Calculated properties

Cs2KMn(CN)6 (space group P21/c) by r2SCAN meta-GGA => hull distance 135 meV/atom, energy of cohesion 5.21 eV/atom, mass per unit volume 2.42 g cm⁻³
Ca6Mg2In (space group P-3m1, trigonal) by r2SCAN meta-GGA => ΔE_f -0.14 eV/atom